Computed values

* Ti2WSi2Ge4 [C2]: PBEsol+SOC DOS near EF (about ±0.4 eV) 0.330 states/eV per atom